DFT results

| Compound | Case | Method | Remark | E_def(surface) [eV] | E_def(adsorbate) [eV] | Adsorbate-surface interaction energy relative to the deformed fragments [eV] | Adsorption energy contribution from nonlocal vdW correlation [eV] |
|---|---|---|---|---|---|---|---|
| Hf(OiPr)4 adsorbed on dried amorphous SiO2, with strained, exposed Si and 1.4 free OH per nm² | coverage 0.34 per nm², intact | r2SCAN+rVV10 | one small patch, and a learned potential made the glass; the surface is metastable, as it has a lower form; at best metastable, as a reacted form is lower in r2SCAN+rVV10 | 2.48 | 1.25 | -7.26 | -0.79 |